LiAgAl2S4 [I-4, No. 82] / r²SCAN / lowest optical phonon at the zone centre (negative if imaginary): 68.53 cm⁻¹
Ge5C3 [I-42m, No. 121] / GFN1-xTB (tight binding) / lowest optical phonon at the zone centre (negative if imaginary): 118.2 cm⁻¹
BiSbOS2 [P4/nmm, No. 129], biaxially strained by -3% in the (001) plane / rVV10 / lowest optical phonon at the zone centre (negative if imaginary): -102.1 cm⁻¹
Sc2PBi [P6_3/mmc, No. 194], external pressure of 1 GPa / MACE-MPA-0 (machine-learned potential) / lowest optical phonon at the zone centre (negative if imaginary): 56.16 cm⁻¹